- (111) face of bare aluminum, ordered monolayer of the thiol C12H23F3S (R-SH → RS* + ½ H2, R = 12,12,12-trifluorododecyl), molecular coverage 4.15 nm⁻², 2 per periodic cell: rev-vdW-DF2 (remark: this kind of calculation missed its lab check; such tilts were far too large) mean tilt of the tails from the surface normal 41 degrees
- bare hexagonal La<sub>2</sub>O<sub>3</sub>(0001), ordered monolayer of the sulfonic acid C6H6O3S (R-SO3H → RSO3* + H*, R = phenyl, H* on a surface anion), molecular coverage 3.74 nm⁻², 2 per periodic cell: rev-vdW-DF2 (remark: this kind of calculation missed its lab check; such tilts were far too large; includes a rearrangement of the surface) mean tilt of the tails from the surface normal 23 degrees
- wurtzite ZnO, clean (10-10) surface, ordered monolayer of the thiol C6HF5S (R-SH → RS* + H*, R = pentafluorophenyl, H* on a surface anion), molecular coverage 2.39 nm⁻², 2 per periodic cell: rev-vdW-DF2 (remark: this kind of calculation missed its lab check; such tilts were far too large) mean tilt of the tails from the surface normal 52 degrees
- clean (001) surface of tetragonal, β-Mo<sub>2</sub>N-structured W<sub>2</sub>N, ordered monolayer of the carboxylic acid C5H10O2 (R-COOH → RCOO* + ½ H2, R = butyl), molecular coverage 3.64 nm⁻², 2 per periodic cell: rev-vdW-DF2 (remark: this kind of calculation missed its lab check; such tilts were far too large) mean tilt of the tails from the surface normal 68 degrees
- hydroxyl-covered (0001) plane of α-phase Al<sub>2</sub>O<sub>3</sub> with 15.3 × 10¹⁴ bridging OH groups per cm², ordered monolayer of the aminosilane C15H35NOSi (O-H* + R-SiMe2(NMe2) → O-SiMe2R* + HNMe2, R = 11-hydroxyundecyl), molecular coverage 2.04 nm⁻², 2 per periodic cell: rev-vdW-DF2 (remark: this kind of calculation missed its lab check; such tilts were far too large) mean tilt of the tails from the surface normal 66.5 degrees
- bare TiN(100), ordered monolayer of the thiol C12H23F3S (R-SH → RS* + ½ H2, R = 12,12,12-trifluorododecyl), 4.48 molecules per nm², 2 per cell: rev-vdW-DF2 (remark: this kind of calculation missed its lab check; such tilts were far too large) mean tilt of the tails from the surface normal 40 degrees
- adsorbate-free monoclinic ZrO<sub>2</sub>(001) surface, ordered monolayer of the thiol C8H18S (R-SH → RS* + H*, R = octyl, H* on a surface anion), molecular coverage 2.48 nm⁻², 2 per periodic cell: rev-vdW-DF2 (remark: this kind of calculation missed its lab check; such tilts were far too large; includes a rearrangement of the surface) mean tilt of the tails from the surface normal 65 degrees